Calculated properties

SnGe7 [#8], +2% biaxial (001) strain at constant perpendicular cell length | GFN1-xTB (tight binding) | E_strain 9.303 meV/atom | avg. in-plane stress (+ = tension) 2.803 GPa
Cd5Se2Te3 [#119], [110], [001] shear strain component = +2.4% | CHGNet 0.3.0 (machine-learned potential) | E_strain 0.211 meV/atom | shearing stress 0.082 GPa
SiO2 [P6222], +1% biaxial strain in the (10-10) plane | MACE-MPA-0 (machine-learned potential) | E_strain 1.877 meV/atom | avg. in-plane stress (+ = tension) 2.147 GPa
Ga3P2Sb [#119], -3% isotropic strain within the (110) plane | PET-MAD-S 1.6+D3(BJ) (machine-learned potential) | E_strain 15.22 meV/atom | avg. in-plane stress (+ = tension) -3.736 GPa
B1 cadmium telluride, -4.5% isotropic strain within the (001) plane | MACE-MPA-0 (machine-learned potential) | E_strain 37.15 meV/atom | avg. in-plane stress (+ = tension) -5.149 GPa
PdCoOS [#160], -1.2% uniaxial strain parallel to [0001] | PET-OMat-S (machine-learned potential) | E_strain 2.185 meV/atom | uniaxial stress (tension positive) -4.436 GPa
Ag3In2Sn [#123], +2.25% uniaxial strain parallel to [100] | DFT (PBEsol) (remark: doubtful) | E_strain 1.340 meV/atom
HfZrSn2Se8, ultrathin sheet, +1.2% in-plane uniaxial strain perpendicular to the shortest lattice vector | DFT (PBEsol) | E_strain 0.965 meV/atom | uniaxial membrane stress (negative in compression) 0.614 N/m
rutile vanadium dioxide, -1% uniaxial strain parallel to [001] | DFT-LDA (remark: doubtful) | E_strain 1.386 meV/atom | uniaxial stress (tension positive) -2.300 GPa
MoSTe [#156], +2% biaxial (0001) strain at constant perpendicular cell length | rVV10 | E_strain 10.33 meV/atom | avg. in-plane stress (+ = tension) 3.576 GPa
AlN (aluminum nitride), -1% isotropic strain within the (0001) plane | DFT (PBE) | E_strain 3.136 meV/atom | avg. in-plane stress (+ = tension) -4.682 GPa
InGaO3 [#8], -0.8% isotropic strain within the (010) plane | DFT (PBEsol) | E_strain 1.192 meV/atom | avg. in-plane stress (+ = tension) -1.976 GPa
TaNb3As2P2 [#8], -0.8% uniaxial strain parallel to [010] | DFT (PBE) | E_strain 0.716 meV/atom | uniaxial stress (tension positive) -1.704 GPa
MoSeTe [#187], [11-20], [1-100] shear strain component = +3.6% | rev-vdW-DF2 | E_strain 5.275 meV/atom | shearing stress 2.031 GPa
SrPbTi2O6 [#123], +0.5% isotropic strain within the (001) plane | MACE-MPA-0 (machine-learned potential) | E_strain 0.618 meV/atom | avg. in-plane stress (+ = tension) 1.579 GPa
LaLuY2O6 [#156], -1.5% isotropic strain within the (0001) plane | DFT (PBE) | E_strain 5.301 meV/atom | avg. in-plane stress (+ = tension) -4.057 GPa
LuBi2O4Cl [#123], -1.5% isotropic strain within the (001) plane | DFT (PBE) | E_strain 6.231 meV/atom | avg. in-plane stress (+ = tension) -3.812 GPa
Zr2VRu3Si3 [#38], ε = +4.5% along [001], all other strain components zero | SevenNet-0 (machine-learned potential) | E_strain 25.35 meV/atom | uniaxial stress (tension positive) 11.25 GPa
Fe7Ni [#123], [110], [001] shear strain component = +3% | PET-OMat-S (machine-learned potential) | E_strain 3.263 meV/atom | shearing stress 3.004 GPa
Sc5InN6 [#65], -1% isotropic strain within the (100) plane | SevenNet-l3i5 (machine-learned potential) | E_strain 2.973 meV/atom | avg. in-plane stress (+ = tension) -4.139 GPa
MnN2O6 [#205], -2% uniaxial strain parallel to [111] | PET-OMat-S (machine-learned potential) | E_strain 0.726 meV/atom | uniaxial stress (tension positive) -0.871 GPa
CuPt-ordered Ga2PAs, +2% isotropic strain within the (0001) plane | GFN1-xTB (tight binding) | E_strain 7.330 meV/atom | avg. in-plane stress (+ = tension) 2.474 GPa
GeS (germanium monosulfide) [#160], +1.5% biaxial (0001) strain at constant perpendicular cell length | DFT (PBE) | E_strain 3.718 meV/atom | avg. in-plane stress (+ = tension) 1.817 GPa
rutile-type iron(II) fluoride, [110], [001] shear strain component = +1.12% | MACE-MPA-0 (machine-learned potential) | E_strain 0.141 meV/atom | shearing stress 0.315 GPa
SnSi2 [#139], -2.25% isotropic strain within the (110) plane | GFN1-xTB (tight binding) | E_strain 12.54 meV/atom | avg. in-plane stress (+ = tension) -6.392 GPa
ZrGeSi2O8 [#10], +2% isotropic strain within the (100) plane | rigid-ion Morse (force field) | E_strain 10.63 meV/atom | avg. in-plane stress (+ = tension) 8.563 GPa
Li4Nb3Mn3Te2O16 [Cm], +2.4% uniaxial strain along [010] | PET-OMat-S (machine-learned potential) (remark: not the ground state) | E_strain 3.027 meV/atom | uniaxial stress (tension positive) 3.123 GPa
CoFe [#164], -1% isotropic strain within the (10-10) plane | EAM (force field) | E_strain 1.356 meV/atom | avg. in-plane stress (+ = tension) -1.998 GPa
MnFeNi6 [#123], +3.6% biaxial (110) strain at constant perpendicular cell length | MACE-MPA-0 (machine-learned potential) | E_strain 38.25 meV/atom | avg. in-plane stress (+ = tension) 13.75 GPa
Cd5S2SeTe2 [I-4m2], +1.2% uniaxial strain along [001] | DFT (PBE) | E_strain 0.317 meV/atom | uniaxial stress (tension positive) 0.286 GPa
Nb3AsP2 [Imm2], +1% uniaxial strain along [100] | DFT (PBE) | E_strain 1.117 meV/atom | uniaxial stress (tension positive) 2.245 GPa
BaZrAl4Ge4 [P2/m], -1.5% biaxial strain in the (001) plane, other dimensions held | PET-OMAD-S (machine-learned potential) | E_strain 5.147 meV/atom | avg. in-plane stress (+ = tension) -2.669 GPa